Relaxed structures from a DFT study of O on S's site in free-standing monolayer MoS2 (2H) under 2% biaxial tension

They can include metastable forms and reference structures, such as a clean host or a free molecule. Learned potentials proposed many of the starting structures, and made any amorphous part.

A slab (Mo36OS71, charge +1, net moment 1 μB), relaxed in HSE06:
108
Lattice="19.28 0 0 -9.64 16.697 0 0 0 19" pbc="T T F"
S 0.001 1.855 7.875
S 3.203 1.869 8.029
S 16.079 1.868 8.03
S -1.612 4.622 8.03
S 1.613 4.622 8.029
S 0 7.42 8.047
S -8.05 15.773 8.03
S -4.82 15.769 8.047
S 4.821 15.77 8.047
S 8.051 15.773 8.03
S 6.422 1.859 8.061
S 9.641 1.858 8.067
S 12.861 1.859 8.061
S 4.823 4.64 8.057
S 8.035 4.639 8.07
S 11.248 4.639 8.07
S 14.459 4.639 8.058
S -3.214 7.414 8.061
S 3.214 7.414 8.061
S 6.429 7.421 8.07
S 9.641 7.422 8.074
S 12.853 7.421 8.07
S -4.822 10.202 8.068
S -1.608 10.202 8.061
S 1.608 10.202 8.061
S 4.823 10.203 8.067
S 8.035 10.204 8.07
S 11.247 10.204 8.071
S -6.433 12.99 8.062
S -3.215 12.986 8.061
S 0 12.986 8.061
S 3.216 12.986 8.061
S 6.434 12.99 8.061
S 9.64 12.984 8.058
S -1.607 15.771 8.061
S 1.608 15.771 8.061
Mo 0.001 0.088 9.511
Mo -1.53 2.739 9.51
Mo 1.532 2.739 9.509
Mo 3.196 0.011 9.555
Mo 6.418 0.002 9.582
Mo 9.641 0.001 9.589
Mo 12.863 0.002 9.582
Mo 16.085 0.011 9.555
Mo 4.8 2.785 9.577
Mo 8.029 2.783 9.592
Mo 11.254 2.782 9.592
Mo 14.482 2.784 9.577
Mo -3.203 5.547 9.578
Mo 0 5.545 9.555
Mo 3.205 5.547 9.577
Mo 6.423 5.563 9.593
Mo 9.641 5.565 9.598
Mo 12.859 5.563 9.594
Mo -4.816 8.344 9.593
Mo -1.604 8.339 9.582
Mo 1.604 8.339 9.582
Mo 4.817 8.344 9.592
Mo 8.033 8.35 9.599
Mo 11.249 8.35 9.599
Mo -6.429 11.137 9.593
Mo -3.214 11.131 9.589
Mo 0 11.129 9.587
Mo 3.215 11.131 9.589
Mo 6.43 11.137 9.593
Mo 9.64 11.138 9.594
Mo -8.045 13.932 9.578
Mo -4.826 13.921 9.582
Mo -1.608 13.915 9.587
Mo 1.609 13.915 9.587
Mo 4.827 13.921 9.582
Mo 8.046 13.932 9.578
O 0.001 1.855 10.554
S 3.143 1.859 11.074
S 6.406 1.855 11.109
S 9.641 1.854 11.117
S 12.876 1.855 11.109
S 16.139 1.858 11.075
S -1.573 4.574 11.075
S 1.574 4.574 11.074
S 4.805 4.629 11.11
S 8.03 4.635 11.122
S 11.253 4.634 11.122
S 14.477 4.629 11.111
S -3.202 7.402 11.11
S 0 7.395 11.098
S 3.203 7.402 11.109
S 6.422 7.419 11.122
S 9.641 7.421 11.125
S 12.86 7.419 11.122
S -4.818 10.204 11.118
S -1.605 10.197 11.112
S 1.606 10.197 11.111
S 4.819 10.205 11.117
S 8.033 10.21 11.122
S 11.248 10.21 11.122
S -6.437 13.006 11.11
S -3.219 12.991 11.112
S 0 12.986 11.113
S 3.219 12.991 11.111
S 6.438 13.006 11.109
S 9.64 13.006 11.111
S -8.071 15.831 11.075
S -4.842 15.783 11.098
S -1.613 15.772 11.111
S 1.614 15.772 11.111
S 4.843 15.783 11.098
S 8.073 15.831 11.075

A slab (Mo36OS71, charge -1, net moment 1 μB), relaxed in HSE06:
108
Lattice="19.28 0 0 -9.64 16.697 0 0 0 19" pbc="T T F"
S -0.002 1.854 7.874
S 3.204 1.868 8.028
S 16.076 1.87 8.026
S -1.613 4.622 8.027
S 1.614 4.624 8.028
S -0.001 7.419 8.048
S -8.05 15.772 8.028
S -4.822 15.769 8.048
S 4.819 15.769 8.047
S 8.05 15.769 8.027
S 6.421 1.861 8.062
S 9.639 1.858 8.07
S 12.859 1.859 8.062
S 4.823 4.64 8.058
S 8.035 4.638 8.073
S 11.246 4.64 8.073
S 14.456 4.639 8.058
S -3.215 7.414 8.063
S 3.215 7.413 8.062
S 6.428 7.422 8.073
S 9.639 7.42 8.077
S 12.853 7.42 8.073
S -4.824 10.201 8.071
S -1.608 10.201 8.065
S 1.608 10.203 8.064
S 4.822 10.201 8.07
S 8.035 10.202 8.073
S 11.246 10.204 8.073
S -6.433 12.988 8.063
S -3.216 12.987 8.065
S -0.002 12.986 8.065
S 3.216 12.985 8.064
S 6.433 12.989 8.062
S 9.639 12.982 8.058
S -1.607 15.771 8.065
S 1.607 15.772 8.064
Mo -0.001 0.086 9.505
Mo -1.533 2.739 9.504
Mo 1.53 2.739 9.506
Mo 3.194 0.01 9.553
Mo 6.417 0.003 9.583
Mo 9.64 0.001 9.591
Mo 12.863 0.003 9.582
Mo 16.085 0.011 9.552
Mo 4.8 2.786 9.577
Mo 8.027 2.782 9.594
Mo 11.253 2.782 9.594
Mo 14.481 2.784 9.576
Mo -0.001 5.543 9.553
Mo 3.207 5.547 9.577
Mo 16.076 5.545 9.577
Mo 6.422 5.563 9.595
Mo 9.64 5.564 9.6
Mo 12.858 5.563 9.595
Mo -4.817 8.343 9.594
Mo -1.605 8.338 9.583
Mo 1.605 8.338 9.583
Mo 4.816 8.343 9.594
Mo 8.032 8.349 9.6
Mo 11.247 8.349 9.601
Mo -6.43 11.136 9.595
Mo -3.215 11.13 9.592
Mo -0.001 11.128 9.589
Mo 3.214 11.13 9.591
Mo 6.429 11.137 9.594
Mo 9.64 11.136 9.595
Mo -4.828 13.921 9.583
Mo -1.609 13.915 9.589
Mo 1.608 13.915 9.589
Mo 4.827 13.92 9.582
Mo 8.045 13.931 9.576
Mo 11.233 13.931 9.577
O -0.002 1.854 10.555
S 3.14 1.859 11.073
S 6.404 1.857 11.11
S 9.639 1.854 11.118
S 12.877 1.855 11.109
S 16.141 1.86 11.072
S -1.572 4.57 11.074
S 1.574 4.572 11.072
S 4.803 4.628 11.111
S 8.029 4.634 11.122
S 11.252 4.635 11.122
S 14.475 4.627 11.11
S -3.202 7.401 11.11
S -0.001 7.39 11.097
S 3.203 7.4 11.109
S 6.421 7.419 11.122
S 9.639 7.42 11.126
S 12.86 7.417 11.122
S -4.821 10.203 11.118
S -1.605 10.194 11.112
S 1.606 10.196 11.111
S 4.818 10.204 11.117
S 8.034 10.209 11.122
S 11.247 10.211 11.122
S -6.439 13.006 11.11
S -3.221 12.992 11.112
S -0.001 12.986 11.113
S 3.221 12.991 11.111
S 6.439 13.007 11.109
S 9.638 13.005 11.11
S -8.075 15.833 11.074
S -4.847 15.784 11.097
S -1.614 15.772 11.112
S 1.614 15.773 11.111
S 4.844 15.783 11.096
S 8.074 15.83 11.072
